At the r²SCAN+rVV10 level, GeI2F2 in C2/c shows a formation energy of -1.42 eV/atom.